[DFT-PBEsol] CdSn4Te5 (space group I4): mean density of states in a window of roughly ±0.2 eV centred on E_F = 0.104 states/eV per atom, polycrystalline shear modulus in the Voigt-Reuss-Hill approximation = 24.13 GPa, modulus of elasticity (Hill average) = 62.01 GPa, elastic stiffness coefficient c11 = 104.8 GPa, elastic stiffness coefficient c12 = 32.60 GPa, elastic stiffness coefficient c13 = 8.92 GPa
[DFT-r2SCAN] alpha-Sn, -0.5% biaxial strain in the (110) plane: mean density of states in a window of roughly ±0.2 eV centred on E_F = 0.029 states/eV per atom, strain-induced change in total energy = 0.490 meV atom⁻¹, average of the two in-plane principal stresses (tension taken as positive) = -0.452 GPa
[AM05] CGaHfTa (space group P-3m1): mean density of states in a window of roughly ±0.2 eV centred on E_F = 0.279 states/eV per atom
[DFT (LDA)] Cu2RuV (space group P4/mmm): mean density of states in a window of roughly ±0.2 eV centred on E_F = 0.737 states/eV per atom, ⟨v_F⟩ = 3.076 10⁵ m/s
[DFT (LDA)] BiTiZn (space group I4/mmm), +3.6% shear strain between [110] and [001]: mean density of states in a window of roughly ±0.2 eV centred on E_F = 0.689 states/eV per atom
[rVV10] HfV2S6 (space group P-31m): mean density of states in a window of roughly ±0.2 eV centred on E_F = 0.572 states/eV per atom, spin polarization near the Fermi level = 92.56 %, maximum spin magnetic moment on a single atom = 1.018 μ_B
[DFT (LDA)] CoNiP (space group P4/nmm): mean density of states in a window of roughly ±0.2 eV centred on E_F = 0.240 states/eV per atom
[DFT-PBEsol] La3NiAg2 (space group P4/mmm), on the lattice of Y3NiAg2: mean density of states in a window of roughly ±0.2 eV centred on E_F = 1.072 states/eV per atom
[SCAN] NbNiSi (space group Imma): mean density of states in a window of roughly ±0.2 eV centred on E_F = 0.620 states/eV per atom
[DFT-HSE06] BaPt4Mg (space group F-43m): mean density of states in a window of roughly ±0.2 eV centred on E_F = 0.719 states/eV per atom, polycrystalline shear modulus in the Voigt-Reuss-Hill approximation = 34.77 GPa, modulus of elasticity (Hill average) = 96.01 GPa, elastic stiffness coefficient c11 = 189.2 GPa, elastic stiffness coefficient c12 = 106.4 GPa, elastic stiffness coefficient c44 = 30.95 GPa
[DFT-r2SCAN] GaHfNiPt (space group F-43m): mean density of states in a window of roughly ±0.2 eV centred on E_F = 0.587 states/eV per atom, ⟨v_F⟩ = 4.549 10⁵ m/s
[SCAN+rVV10] BaCo2N2Pd2Sr3 (space group Fmmm), +1% biaxial strain in the (010) plane: mean density of states in a window of roughly ±0.2 eV centred on E_F = 0.399 states/eV per atom
[optB88-vdW] Ag: mean density of states in a window of roughly ±0.2 eV centred on E_F = 0.267 states/eV per atom, ⟨v_F⟩ = 14.36 10⁵ m/s, direction-averaged ω_p = 9.143 eV, orientation-averaged ρλ product = 8.668 10⁻¹⁶ Ω m² [experiment: plasma energy = 9.2 eV (Drude plasma energy)]
[DFT-PBEsol] AsInNSb (space group R3m), on the lattice of InGaNAs: mean density of states in a window of roughly ±0.2 eV centred on E_F = 0.349 states/eV per atom
[optB88-vdW] CPbSi4 (space group Imm2): mean density of states in a window of roughly ±0.2 eV centred on E_F = 0.274 states/eV per atom
[vdW-DF3-opt2] AlAuC2Nb4 (space group P-6m2): mean density of states in a window of roughly ±0.2 eV centred on E_F = 0.381 states/eV per atom
[DFT (LDA)] Cu2Ga3La (space group P6/mmm): mean density of states in a window of roughly ±0.2 eV centred on E_F = 0.302 states/eV per atom
[LDA (VWN)] Ir2CoNi (space group C2/m): mean density of states in a window of roughly ±0.2 eV centred on E_F = 1.471 states/eV per atom, ⟨v_F⟩ = 3.127 10⁵ m/s, spin polarization near the Fermi level = -11.93 %, maximum spin magnetic moment on a single atom = 1.496 μ_B
[DFT-r2SCAN] Pt2VW (space group Cmmm): mean density of states in a window of roughly ±0.2 eV centred on E_F = 0.783 states/eV per atom, ⟨v_F⟩ = 3.892 10⁵ m/s, direction-averaged ω_p = 5.939 eV, orientation-averaged ρλ product = 8.079 10⁻¹⁶ Ω m²
[WC] Co5MnPt2 (space group I4/mmm): mean density of states in a window of roughly ±0.2 eV centred on E_F = 1.231 states/eV per atom, spin polarization near the Fermi level = -41.53 %, maximum spin magnetic moment on a single atom = 3.061 μ_B
[DFT (LDA)] Ga2Na5 (space group R-3m): mean density of states in a window of roughly ±0.2 eV centred on E_F = 0.459 states/eV per atom
[DFT-r2SCAN] AsLaRu2Si (space group I4mm), +1% biaxial strain in the (001) plane: mean density of states in a window of roughly ±0.2 eV centred on E_F = 0.410 states/eV per atom, strain-induced change in total energy = 3.424 meV atom⁻¹, average of the two in-plane principal stresses (tension taken as positive) = 3.059 GPa
[PBEsol+D3(BJ)] Ca3Cu2Mg (space group P4/mmm), +0.5% biaxial strain in the (100) plane: mean density of states in a window of roughly ±0.2 eV centred on E_F = 0.829 states/eV per atom
[DFT-r2SCAN] MoP (space group P-6m2), -1% biaxial strain in the (11-20) plane: mean density of states in a window of roughly ±0.2 eV centred on E_F = 0.378 states/eV per atom, ⟨v_F⟩ = 6.327 10⁵ m/s, direction-averaged ω_p = 5.525 eV, orientation-averaged ρλ product = 11.32 10⁻¹⁶ Ω m², strain-induced change in total energy = 4.365 meV atom⁻¹, average of the two in-plane principal stresses (tension taken as positive) = -4.924 GPa
[DFT-HSE06] Y3As2Bi (space group P-3m1): mean density of states in a window of roughly ±0.2 eV centred on E_F = 0.137 states/eV per atom, polycrystalline shear modulus in the Voigt-Reuss-Hill approximation = 47.86 GPa, modulus of elasticity (Hill average) = 117.9 GPa, elastic stiffness coefficient c11 = 131.2 GPa, elastic stiffness coefficient c12 = 36.65 GPa, elastic stiffness coefficient c13 = 49.58 GPa
[DFT-HSE06] YPd5Te (space group P4/mmm): mean density of states in a window of roughly ±0.2 eV centred on E_F = 0.222 states/eV per atom
[vdW-DF-cx] Mo8W (space group I4/mmm), +1.2% biaxial strain in the (100) plane: mean density of states in a window of roughly ±0.2 eV centred on E_F = 0.623 states/eV per atom
[HISS] L12 MnNi3, +2% uniaxial strain along [001], other dimensions held (remark: doubtful: the run may have ended in a false, metastable or unconverged electronic or spin state): mean density of states in a window of roughly ±0.2 eV centred on E_F = 0.345 states/eV per atom, spin polarization near the Fermi level = -33.33 %, strain-induced change in total energy = 1.180 meV atom⁻¹, uniaxial tensile stress (negative in compression) = 2.244 GPa
[DFT-PBEsol] As2CdGe (space group P-4m2): mean density of states in a window of roughly ±0.2 eV centred on E_F = 0.187 states/eV per atom, ⟨v_F⟩ = 3.919 10⁵ m/s, polycrystalline shear modulus in the Voigt-Reuss-Hill approximation = 22.03 GPa, modulus of elasticity (Hill average) = 58.79 GPa, elastic stiffness coefficient c11 = 81.32 GPa, elastic stiffness coefficient c12 = 43.94 GPa [experiment: As2CdGe (I-42d): shear modulus = 28 GPa, Young's modulus = 76.2 GPa]
[DFT-HSE06] Ga4LaTi2 (space group I4/mmm): mean density of states in a window of roughly ±0.2 eV centred on E_F = 0.551 states/eV per atom
[OFR2] AlTe (space group Fm-3m): mean density of states in a window of roughly ±0.2 eV centred on E_F = 0.447 states/eV per atom, ⟨v_F⟩ = 9.620 10⁵ m/s
[DFT-HSE06] Al2Ca2Cd3Ga2Zn (space group C2), +1.5% shear strain between [001] and [010]: mean density of states in a window of roughly ±0.2 eV centred on E_F = 0.264 states/eV per atom, strain-induced change in total energy = 0.494 meV atom⁻¹, shearing stress = 0.478 GPa